Compound & Space group & Case & Functional & Remark & Defect formation energy [eV] \\
\hline
RhIrLaSb$_{2}$ & P4/nmm & Sb$_{Rh}^{0}$ defect, 30-atom cell, chemical potentials of the pure elements & SG4 & doubtful: it includes the strain energy of another functional's geometry & 0.93 \\
NbTi$_{2}$CN$_{2}$ & I4mm & V$_{Ti}^{0}$ defect (next to 1 C and 5 N), 54-atom cell, chemical potentials of the pure elements & HSE06 & doubtful: it includes the strain energy of another functional's geometry & 3.88 \\
Al$_{2}$Ga$_{3}$P$_{4}$Sb & Imm2 & Ga$_{Al}^{0}$ defect (next to 2 P and 2 Sb), 50-atom cell, chemical potentials of the pure elements & r²SCAN & - & 0.24 \\
GeSi13 & P1 & neutral Si vacancy (site 3 of 7), 42-atom cell, Ge-rich & LDA & doubtful: it includes the strain energy of another functional's geometry & 3.80 \\
Tl$_{2}$LaRbI$_{6}$ & R3 & La$_{Tl}^{0}$ defect (site 1 of 2), 30-atom cell, chemical potentials of the pure elements & r2SCAN+D3(BJ)-ATM & doubtful: it includes the strain energy of another functional's geometry & -0.29 \\
RbH$_{4}$VO$_{2}$F$_{4}$ & C2/c & v$_{H}^{0}$ defect (site 1 of 2), 24-atom cell, chemical potentials of the pure elements & GGA-PBEsol & - & 0.66 \\
ZnSrBaAs$_{2}$ & Cmc2$_{1}$ & V$_{As}^{0}$ defect (8-fold site), 30-atom cell, chemical potentials of the pure elements & PET-OMat-S (machine-learned potential) & - & 2.62 \\
Al$_{5}$Ag & P3m1 & B$_{i}^{0}$ defect, 48-atom host supercell, Al-rich regime & HSE06 & doubtful: it includes the strain energy of another functional's geometry & 1.10 \\